Fe₃Y (space group R3̄m) (biaxial ε∥ = -0.8%, (0001) plane) was studied in PBE, where its out-of-plane strain normal to (0001) equals 0.523 %.
Within PBE, LaYO3 (space group P3m1) (+1.2% biaxial strain in the (0001) plane) is found to have an out-of-plane strain normal to (0001) of -1.345 %.
HfPtSe3Te (space group P3m1) (+2% biaxial strain in the (0001) plane) was studied in PBE+D3(BJ), where its out-of-plane strain normal to (0001) equals -1.766 %.
Within PBE+D3(BJ), Hf₂S₆Ti (space group P3̄m1) (biaxial ε∥ = -0.8%, (0001) plane) is found to have an out-of-plane strain normal to (0001) of 0.287 %.
Chevrel-phase LiMo6Se8 (space group R-3) (-3% biaxial strain in the (0001) plane) was studied in PBEsol, where its out-of-plane strain normal to (0001) equals 2.334 %.
Within PBE, TiSiC2 (space group P3m1) (-2.4% biaxial strain in the (0001) plane) is found to have an out-of-plane strain normal to (0001) of 2.473 %.
Within PBEsol, Zn5STe4 (space group R3m) (-1.2% biaxial strain in the (0001) plane) is found to have an out-of-plane strain normal to (0001) of 0.766 %.
Within PBE, wurtzite MgTe (space group P63mc) (+1% biaxial strain in the (0001) plane) is found to have an out-of-plane strain normal to (0001) of -0.827 %.
AgAsClNi (space group R3m) (biaxial ε∥ = +1.6%, (0001) plane) was studied in PBE, where its out-of-plane strain normal to (0001) equals -1.460 %.
N₂S₂SiV₂ (space group P6̄m2) (biaxial ε∥ = -2.4%, (0001) plane) was studied in PBE, where its out-of-plane strain normal to (0001) equals 0.928 %.
GeSiO4 (space group P63) (-1.5% biaxial strain in the (0001) plane) was studied in PBE, where its out-of-plane strain normal to (0001) equals 0.459 %.
Within PBE+D3(BJ), ordered W₀.₅Mo₀.₅Se₂ (space group P6̄m2) (biaxial ε∥ = +0.5%, (0001) plane) is found to have an out-of-plane strain normal to (0001) of -0.197 %.
Ga2NP (space group P3m1) (-3% biaxial strain in the (0001) plane) was studied in PBE, where its out-of-plane strain normal to (0001) equals 1.432 %.
CdGe2I6 (space group P-3m1) (+3% biaxial strain in the (0001) plane) was studied in rev-vdW-DF2, where its out-of-plane strain normal to (0001) equals -2.205 %.
titanium(III) oxyfluoride (space group R3̄m) (biaxial ε∥ = +0.5%, (0001) plane) was studied in PBEsol, where its out-of-plane strain normal to (0001) equals -0.728 %.
Within rev-vdW-DF2, Ge₂Sc₂Te₅ (space group P3̄m1) (biaxial ε∥ = -1.2%, (0001) plane) is found to have an out-of-plane strain normal to (0001) of 0.844 %.
NbS₂Se₆W₃ (space group P3m1) (biaxial ε∥ = +2.4%, (0001) plane) was studied in r2SCAN+D3(BJ), where its out-of-plane strain normal to (0001) equals -0.866 %.
Within rev-vdW-DF2, ordered In₀.₇₅Ga₀.₂₅Se (space group P3m1) (biaxial ε∥ = -0.5%, (0001) plane) is found to have an out-of-plane strain normal to (0001) of 0.296 %.
Within PBE+D3(BJ), Bi₂SSeTe (space group R3m) (biaxial ε∥ = +0.5%, (0001) plane) is found to have an out-of-plane strain normal to (0001) of -0.588 %.
S₅Se₅Sn₃Ti₂ (space group P3m1) (biaxial ε∥ = +3%, (0001) plane) was studied in PBE+D3(BJ), where its out-of-plane strain normal to (0001) equals -2.494 %.
Within r2SCAN, TaNbWC3 (space group P3m1) (-0.5% biaxial strain in the (0001) plane) is found to have an out-of-plane strain normal to (0001) of 0.431 %.
AsGa₂In₂P₃ (space group R3m) (biaxial ε∥ = -3%, (0001) plane) was studied in PBEsol, where its out-of-plane strain normal to (0001) equals 1.673 %.
Within PBE, wurtzite indium mononitride (space group P6₃mc) (biaxial ε∥ = +0.5%, (0001) plane) is found to have an out-of-plane strain normal to (0001) of -0.373 %.
Within PBE, Co₂Ni₂RuSi₁₀ (space group R3̄m) (biaxial ε∥ = +2%, (0001) plane) is found to have an out-of-plane strain normal to (0001) of -1.477 %.
MgCdZn2O4 (space group P3m1) (+0.75% biaxial strain in the (0001) plane) was studied in r2SCAN, where its out-of-plane strain normal to (0001) equals -0.730 %.
CaSb₂Zn₂ (space group P3̄m1) (biaxial ε∥ = +3%, (0001) plane) was studied in LDA, where its out-of-plane strain normal to (0001) equals -2.313 %.
AgCo (space group P3m1) (biaxial ε∥ = -1%, (0001) plane) was studied in PBEsol, where its out-of-plane strain normal to (0001) equals 0.778 %.
Br₆FeMn (space group R3) (biaxial ε∥ = +1.2%, (0001) plane) was studied in rev-vdW-DF2, where its out-of-plane strain normal to (0001) equals -0.567 %.
Within r2SCAN, C₄Nb₃Ta₂Ti₃ (space group P3m1) (biaxial ε∥ = +2.4%, (0001) plane) is found to have an out-of-plane strain normal to (0001) of -1.061 %.
ordered In₀.₇₅Al₀.₂₅As (space group R3m) (biaxial ε∥ = +0.75%, (0001) plane) was studied in PBE, where its out-of-plane strain normal to (0001) equals -0.402 %.
Within PBEsol, scandium (space group R3̄m) (biaxial ε∥ = +2%, (0001) plane) is found to have an out-of-plane strain normal to (0001) of -1.131 %.
Within PBEsol, AlC₂TaTi₂ (space group P6₃/mmc) (biaxial ε∥ = -3.6%, (0001) plane) is found to have an out-of-plane strain normal to (0001) of 2.466 %.